When trigonal Ta₄VCN₄ [P3m1, No. 156] is calculated with PBEsol (remark: without LO-TO splitting), the highest Γ-point phonon frequency is 692 cm⁻¹.